Calculated properties

When alpha-B₂O₃ (-3% strain applied along the [0001] axis) is calculated with r2SCAN, the theoretical smallest direct gap is 7.650 eV. We ran HSE06 on ScInS₂ (P6₃/mmc) (biaxially strained by +1% in the (101̄0) plane) and found that its theoretical smallest direct gap is 2.174 eV, its hole mass (harmonic mean over directions) is 0.300 m_e, its energy relative to the unstrained cell is 1.569 meV/atom and its mean in-plane stress, positive in tension is 1.095 GPa. When ordered Al₀.₅In₀.₅B₄P₃Sb₂ (Pm) is calculated with M06-SX, the theoretical smallest direct gap is 0.934 eV. We ran DD-RSH-CAM on Y₂AsPO₆ (R3m) (in the Sc₂AsPO₆ lattice) and found that its theoretical smallest direct gap is 6.419 eV.